{"formula": "[Pt(OH)5(H2O)]- in aqueous media", "case": "octahedral, S = 0", "xc": "ωB97M-V/SMD//B3LYP-D4 with no outer waters", "intrinsic atomic orbital partial charge on platinum [e]": 1.73, "average OH ligand charge (IAO) [e]": -0.58, "intrinsic atomic orbital (IAO) charge of the aqua ligand [e]": 0.19, "IAO partial charge of the most positively charged hydrogen atom [e]": 0.442}
{"formula": "aqueous species Pt(C5H7O2)(H2O)2⁺", "case": "square planar, singlet, ligand bound by 2 carbonyl O; ligand, in any protonation state: acetylacetonate", "xc": "ωB97M-V/SMD//B3LYP-D4 with no outer waters", "intrinsic atomic orbital partial charge on platinum [e]": 0.92, "intrinsic atomic orbital charge on the acetylacetonate ligand [e]": -0.34, "⟨q_IAO⟩ of the H₂O ligands [e]": 0.21, "IAO partial charge of the most positively charged hydrogen atom [e]": 0.453}
{"formula": "aqueous [Pt(OH)6]²⁻", "case": "octahedral, singlet", "xc": "ωB97M-V/SMD//B3LYP-D4 with no outer waters", "intrinsic atomic orbital partial charge on platinum [e]": 1.72, "average OH ligand charge (IAO) [e]": -0.62, "IAO partial charge of the most positively charged hydrogen atom [e]": 0.368}